Simulation summary

rhombohedral sodium bismuth hafnium oxide (NaBiHf<sub>2</sub>O<sub>6</sub>) in R3 by HSE06 => volume 13.8 Å³ per atom
Y2RuGa6 in Fm-3m by PBE => energy of formation -0.55 eV per atom
monoclinic lithium cobalt iron oxide (Li<sub>4</sub>CoFeO<sub>6</sub>) in Cm by r2SCAN => largest atomic moment 2.84 μB, magnetisation 0.00 T, lead of parallel spins over the best other order -286 meV per magnetic atom
GdNiGa4 in Cmcm by r2SCAN+rVV10 => energy of formation -0.57 eV per atom
tetragonal europium beryllium chloride (EuBeCl<sub>4</sub>) in I4<sub>1</sub>/amd by r2SCAN => largest atomic moment 6.90 μB, magnetisation 0.54 T, lead of parallel spins over the best other order 0.0 meV per magnetic atom
hexagonal hafnium niobium silicide (Hf<sub>3</sub>Nb<sub>2</sub>Si<sub>3</sub>) in P6<sub>3</sub>/mcm by r2SCAN => volume 17.4 Å³ per atom
hexagonal magnesium titanium boride (Mg<sub>3</sub>Ti<sub>2</sub>B<sub>10</sub>) in P6/mmm by PBE => shear modulus 144 GPa, Young's modulus 340 GPa
monoclinic MgP<sub>4</sub> (magnesium tetraphosphide) in P2<sub>1</sub>/c by HSE06 => computed least direct gap 1.80 eV
Mg2GeS4 in Pnma by r2SCAN => density 2.87 g/cm³, energy above competing phases -38 meV/atom, cohesive energy 3.90 eV/atom
trigonal Sc-Pt-Zn compound Sc<sub>2</sub>Pt<sub>3</sub>Zn in P-3m1 by r2SCAN => density 12.40 g/cm³, energy above competing phases 49 meV/atom, cohesive energy 5.52 eV/atom, states at Fermi level 0.47 per eV per atom
tetragonal vanadium molybdenum boride (VMo<sub>2</sub>B<sub>2</sub>) in P4/mbm by r2SCAN => volume 10.8 Å³ per atom
Sr3InO in Pm-3m, no spin by r2SCAN => volume 28.1 Å³ per atom